Calculated properties

Q: What does r²SCAN give for MgPt2Au (P4/mmm)?
A: The permittivity at 633 nm (ε1) is -6.6 and the permittivity at 633 nm (ε2) is 22.

Q: What does r²SCAN give for HfAsTe (Immm)?
A: The permittivity at 633 nm (ε1) is 4.9 and the permittivity at 633 nm (ε2) is 11.